{"compound": "Zn₅S₂Te₃", "space_group": "Imm2, no. 44", "method": "GW (G₀W₀@r²SCAN)", "calculated smallest direct gap [eV]": 2.111}
{"compound": "Cu₂ScLuO₄", "space_group": "P3̄m1, no. 164", "method": "GGA-PBEsol", "static dielectric constant": 13.2}